cubic dimagnesium carbide [Fm-3m, cubic] / GW (G0W0@r2SCAN) / calculated lowest direct bandgap 2.49 eV / QP weight at the VBM 0.75 / Z_CBM 0.80
monoclinic CuMnBr6 [C2/m, monoclinic] / r2SCAN+U+rVV10 / spontaneous magnetization 0.11 T